DFT results

SrPuIrO<sub>6</sub> (#163); r²SCAN; Pu-site μ<sub>spin</sub> magnitude (incl. SOC) 2.56 μB; Ir-site μ<sub>spin</sub> magnitude (incl. SOC) 0.69 μB
Tl<sub>2</sub>Sn<sub>3</sub>Te<sub>4</sub> (#12); r²SCAN+rVV10; optical dielectric constant (real part, 633 nm) 15; imaginary part of the dielectric function at 633 nm 38
Ag<sub>2</sub>Mg(CO<sub>3</sub>)<sub>2</sub> (#12); r²SCAN shifted to the HSE06 gap; refractive index at 589 nm at 20° to the c axis 1.69; RI at 589 nm (along b) 1.87; n (λ = 589 nm, E at 11° to a) 1.89
LaAuGa (#62); r²SCAN; absorptive part ε<sub>2</sub> of the interband dielectric function averaged from 800 to 2500 nm 31
Mn<sub>5</sub>Sb (#65); r²SCAN; occupation n_3d per Mn atom 5.7; centroid of the occupied Mn 3d PDOS (E<sub>F</sub> = 0) -3.09 eV; occupation n_5s per Sb atom 1.7; centroid of the occupied Sb 5s PDOS (E<sub>F</sub> = 0) -10.61 eV; occupation n_5p per Sb atom 4.1; centroid of the occupied Sb 5p PDOS (E<sub>F</sub> = 0) -4.37 eV
La4Co2Zn3 (P2/m); r²SCAN; net spin moment 0.00 Bohr magnetons per atom
Ba2InSn8 (P-1); r²SCAN; minimum Sn–Sn interatomic distance 2.91 angstrom; NN In–Sn separation 2.94 angstrom; NN Ba–Sn separation 3.53 angstrom
LaPt<sub>4</sub>Zn (#187); r²SCAN; density of states at the Fermi level with spin-orbit coupling 0.66 per eV per atom; E<sub>coh</sub> (SOC) 5.16 eV per atom
Ta<sub>6</sub>Nb<sub>5</sub>Sb (#71); r²SCAN; plasma frequency 3.07 eV; rms band velocity at the Fermi level 2.47 ×10⁵ m/s; ρ<sub>0λ</sub> product 14.2 ×10⁻¹⁶ Ω m²; smallest principal plasma frequency 2.94 eV; largest principal plasma frequency 3.15 eV; ρ × λ (best axis) 14.0 ×10⁻¹⁶ Ω m²
ThSiSe (#139); HSE06; calculated E<sub>g</sub> 0.00 eV
Ti<sub>4</sub>NiRh<sub>3</sub> (#123); r²SCAN; mean Bader atomic volume of titanium 9.7 Å3; mean Bader atomic volume of nickel 16.4 Å3; mean Bader atomic volume of rhodium 19.9 Å3
Fr<sub>3</sub>CoF<sub>6</sub> (#2); r²SCAN+U; hole effective mass at 3 degrees from the crystallographic a direction 9.7 m_e; effective mass of holes in a direction inclined at 26° to [1−1−1] 30 m_e
Ba<sub>3</sub>(SH)<sub>4</sub>S (#164); r²SCAN+rVV10; ab-plane effective electron mass 0.70 m_e; m<sub>e</sub>*[001] 2.9 m_e
Rb4AuO (Cmcm); r²SCAN+rVV10; wavelength of the dip in R(λ) 570 nm; R<sub>min</sub> at the reflectivity dip 4 %
KNa<sub>3</sub>Au<sub>2</sub>Sb<sub>2</sub> (#6); r²SCAN+rVV10; average partial charge on potassium by Bader partitioning 0.73 e; average partial charge on sodium by Bader partitioning 0.82 e; average partial charge on gold by Bader partitioning -0.69 e; average partial charge on antimony by Bader partitioning -0.91 e
Ca<sub>4</sub>AuBiO (#107); HSE06; calculated band gap in the presence of spin-orbit coupling 0.00 eV
HgAl2Te3Se (P1); r²SCAN+rVV10; electron effective mass m<sub>n</sub>* (density of states) 0.26 m_e; electron effective density of states (Nc) at 300 K 3.3e+18 cm⁻³; ΔE to next CB 1.17 eV; m<sub>h</sub>* 0.79 m_e; hole density-of-states effective mass 2.0 m_e; N<sub>v</sub> at 300 K 7e+19 cm⁻³
manganese iodine boracite (#219); HSE06; magnitude of the largest Mn magnetic moment within atomic spheres 4.22 μB
TaW3 (Cm); r²SCAN; average partial charge on tantalum by Bader partitioning 0.69 e; average partial charge on tungsten by Bader partitioning -0.23 e
MgZnCo<sub>4</sub>S<sub>8</sub> (#216); r²SCAN shifted to the HSE06 gap; static index of refraction (electronic only) 2.99; optical dielectric constant 8.93; RI at 589 nm 3.37; optical absorption edge at 1 μm⁻¹ (direct transitions only) 2.61 eV; calculated onset energy in excess of the band gap E<sub>g</sub> 0.77 eV; optical absorption edge at 10 μm⁻¹ (direct transitions only) 2.76 eV
Ga<sub>5</sub>Sn (#71); r²SCAN; volume-normalized absorption cross section of a small nanosphere in water (400–700 nm) 3.2 μm²/μm³; volume-normalized absorption cross section of a small nanosphere in water (700–1350 nm) 1.0 μm²/μm³
MgNb<sub>2</sub>Rh<sub>3</sub>Bi<sub>3</sub> (#9); r²SCAN; formation energy relative to the convex hull 0.0 meV atom⁻¹; atomization energy per atom 4.59 eV per atom; density ρ 10.12 g/cc; ΔH<sub>f</sub> (incl. SOC) -0.349 eV per atom
Cu<sub>2</sub>Au<sub>8</sub>Sn (#65); r²SCAN; interband imaginary permittivity ε″ at 3 eV 8.9; interband imaginary permittivity ε″ at 5 eV 5.0
RbAgMgSe<sub>2</sub> (#67); r²SCAN+rVV10; m<sub>e</sub>*[010] 0.27 m_e; m<sub>e</sub>*[100] 0.35 m_e; m<sub>e</sub>*[001] 0.79 m_e